Calculations on AuIn<sub>5</sub>Y (P4/mmm) with r²SCAN yield a calculated density of 8.363 g cm⁻³, a mean nearest-neighbour (NN) spacing of 2.963 Å, a lattice parameter a of 4.770 Å, a lattice parameter c of 7.503 Å and an average distance from the Au site to its 8 nearest neighbors of 2.855 Å.

With r²SCAN, we obtain for cubic Laves phase Co<sub>2</sub>Nb (under biaxial strain of +2% in the (001) plane) a calculated density of 9.213 g cm⁻³, a mean nearest-neighbour (NN) spacing of 2.488 Å, a smallest first-neighbour distance of niobium of 2.738 Å, a longest Nb bond length in the first coordination shell of 2.912 Å and a perpendicular strain ε<sub>⊥</sub> along the (001) normal of -1.751 %.

Calculations on AuHf<sub>2</sub>Ta (P4/mmm) with HSE06 (remark: doubtful: it relaxed to a cell whose proportions differ from the given one's by over 8%) yield a cell volume per atom of 20.0 Å³/atom.

Calculations on Al<sub>2</sub>GaP<sub>3</sub> (I-4m2) (P = 2 GPa) with GFN1-xTB (tight binding) yield a cell volume per atom of 21.2 Å³/atom.

With PBEsol, we obtain for Cd4Zn3S6Se (R3m) (at 2 GPa) (remark: without LO-TO splitting) an ω<sub>max</sub>(Γ) of 344 cm-1.

Calculations on ordered Hf<sub>0.75</sub>Zr<sub>0.25</sub>S<sub>2</sub> (Pm) with HSE06+D3(BJ) yield a max. Γ phonon freq. (computed cell) of 359.3 cm-1 and a mixing energy relative to HfS<sub>2</sub> and ZrS<sub>2</sub> in the R-3m structure of 0.392 meV/atom.

With EAM (force field), we obtain for L21 AlCo<sub>2</sub>Fe (ε<sub>biax</sub> = -3% in the (001) plane, all other strains zero) an elastic strain energy of 27.43 meV/atom and a mean in-plane stress σ<sub>∥</sub> (positive = tensile) of -12.82 GPa.

With PET-OMat-S (machine-learned potential), we obtain for BaCaGa<sub>2</sub>Zn<sub>2</sub> (P-3m1) a compression modulus of 37 GPa.